First-principles data

ωB97X-D3(BJ) predicts that the gas-phase ligand exchange Ti(N(CH3)2)2Cl2 + Si2H6 → TiH(N(CH3)2)2Cl + SiH3SiH2Cl has a new Ti–H bond length in the first product of 1.70 Å, a Mayer bond order of the new Ti-H bond in the first product of 0.93, a net atomic charge of Ti in the first product by Hirshfeld partitioning of 0.43 e, a length of the newly formed Si–Cl bond in the second product of 2.06 Å, a Si-Cl Mayer BO (bond formed, product 2) of 1.11 and a Hirshfeld charge q(Si) at the reaction site of product 2 of 0.25 e.
r2SCAN predicts that the Ti-H pair (Ti on Al's site and interstitial H) in RuAl (space group Pm-3m) (CsCl type structure, 108-site supercell) has a Ti–H distance in the lowest-energy configuration found of 1.90 Å.